First-principles data

Q: What does r²SCAN give for near-interface N_O in an a-HfO$_{2}$/a-SiO$_{2}$ stack (d = 0.7 Å from interface 1 into a-HfO$_{2}$, first shell 1 Hf / 1 Si) (remark: one site in one model; a metastable level in HSE06; the glass itself may hold the carrier; the same calculation in HSE06 missed its lab check)?
A: The Fermi level above the amorphous HfO$_{2}$ VBM at which charge states +1 and 0 have equal formation energy is 0.71 eV and the Fermi level above the amorphous HfO$_{2}$ VBM at which charge states 0 and -1 have equal formation energy is 0.84 eV.